At the r²SCAN level, intermetallic Mg4AgAl (space group No. 97) shows a ρλ figure of merit along the worst transport axis of 13.8 ×10⁻¹⁶ Ω m².

At the r²SCAN level, Ti3NbN (space group C2/m) shows a ρλ figure of merit along the worst transport axis of 18.4 ×10⁻¹⁶ Ω m².

According to r²SCAN, Mg3Ag2Ga9 (space group Immm) has a ρλ figure of merit along the worst transport axis of 20.1 ×10⁻¹⁶ Ω m².

At the r²SCAN level, La2MnPt3Ge4 (lanthanum manganese platinum germanide) (space group No. 115) shows a ρλ figure of merit along the worst transport axis of 177 ×10⁻¹⁶ Ω m².

At the r²SCAN level, Y2NiC4 (space group Ibam) shows a ρλ figure of merit along the worst transport axis of 45.2 ×10⁻¹⁶ Ω m².

According to r²SCAN, Y5Sc3Se8 (yttrium scandium selenide) (space group No. 166) has a ρλ figure of merit along the worst transport axis of 12.1 ×10⁻¹⁶ Ω m².

According to r²SCAN, Tb2Ti3Si4 (space group P41212) has a ρλ figure of merit along the worst transport axis of 53.8 ×10⁻¹⁶ Ω m² and a current spin polarization of 5 %.

According to r²SCAN, intermetallic YNi2Al (space group No. 51) has a ρλ figure of merit along the worst transport axis of 18.4 ×10⁻¹⁶ Ω m².

At the r²SCAN level, intermetallic MgRh5Al4 (space group No. 123) shows a ρλ figure of merit along the worst transport axis of 27.9 ×10⁻¹⁶ Ω m².

According to r²SCAN, intermetallic Co4PdIn5 (space group No. 123) has a ρλ figure of merit along the worst transport axis of 34.5 ×10⁻¹⁶ Ω m².

At the r²SCAN level, intermetallic ScRh2Cu (space group No. 123) shows a ρλ figure of merit along the worst transport axis of 10.5 ×10⁻¹⁶ Ω m² and a current spin polarization of -3 %.

According to r2SCAN+rVV10, Mg2GeBi (space group No. 160) has a ρλ figure of merit along the worst transport axis of 24.2 ×10⁻¹⁶ Ω m².

According to r²SCAN, LaPd6In6 (space group Immm) has a ρλ figure of merit along the worst transport axis of 22.4 ×10⁻¹⁶ Ω m².

According to r²SCAN, intermetallic Zr3Co8Ir (space group No. 160) has a ρλ figure of merit along the worst transport axis of 34.5 ×10⁻¹⁶ Ω m² and a current spin polarization of 65 %.

At the r²SCAN level, FePt6Zn5 (space group Immm) shows a ρλ figure of merit along the worst transport axis of 48.9 ×10⁻¹⁶ Ω m².

According to r²SCAN, intermetallic SrCaPtZn (space group No. 38) has a ρλ figure of merit along the worst transport axis of 25.4 ×10⁻¹⁶ Ω m².